* monoclinic zirconium dioxide: MACE-MPA-0 (machine-learned potential) ΔEf -3.53 eV atom⁻¹; vs expt.: formation enthalpy -258.5 kcal/mol (monoclinic, 298 K)
* TiIrSi2 in Pmc21, neutral Si vacancy (next to 4 Ir, 2 Si and 3 Ti), 32-atom cell, from the pure elements: r2SCAN formation enthalpy 0.28 eV